r2SCAN+U predicts that FeNaO₄Sn (space group Pmc2₁) has a density of 5.50 g/cm³ and an energy above competing phases of 13 meV/atom.
r2SCAN gives VFe3Si2 (space group P-3m1) a density of 7.07 g/cm³, an energy above competing phases of 18 meV/atom, a cohesive energy of 4.99 eV/atom and a states at Fermi level of 0.25 per eV per atom.